Crystal	Space group	Case	Method	Remark	Surface energy σ [J m-2]
Hf3PdRu2	P4/mmm	(101)-oriented surface, 12.1 Å film	HSE06 hybrid DFT	doubtful: it includes the strain energy of another functional's geometry	2.34